First-principles data

With r2SCAN+rVV10 with HSE06 band edges, we obtain for H_{i} in o'-P2O5 (in the growth that favours it most) a midgap formation energy of 1.20 eV.
Calculations on Er_{K} in K4Er3ScO8 in R-3m (site 3a at 0 0 0, in the growth that favours it most) with r2SCAN with HSE06 band edges (remark: further charges may be stable) yield a midgap formation energy of 0.21 eV.
With r2SCAN+rVV10 with HSE06 band edges, we obtain for Te_{i} in ScInTe3 in Cmc21 (in the growth that favours it most) (remark: further charges may be stable) a midgap formation energy of 1.77 eV.
Calculations on F_{S} in Ag2SnSe2S in Cmc21 (in the growth that favours it most) with r2SCAN+rVV10 with HSE06 band edges yield a midgap formation energy of 1.19 eV.
With r2SCAN with HSE06 band edges, we obtain for V_{S} in Sc2SeS2 in Immm (in the growth that favours it most) (remark: further charges may be stable) a midgap formation energy of 1.00 eV.
Calculations on As_{P} in PtSi3P2 in P1 (site 1a at 0.44 0.68 0.33, in the growth that favours it most) with r2SCAN with HSE06 band edges yield a midgap formation energy of -0.03 eV.
Calculations on Fe on Zn's site in alpha-BaZn2As2 in Pnma (site 4c at 0.1 0.25 0.05, in the growth that favours it most) with r2SCAN with HSE06 band edges (remark: further charges may be stable) yield a midgap formation energy of 0.53 eV.
With r2SCAN with HSE06 band edges, we obtain for Se on P's site in Ag3P11 in Cm (site 2a at 0.81 0 0.04, in the growth that favours it most) a midgap formation energy of 0.86 eV.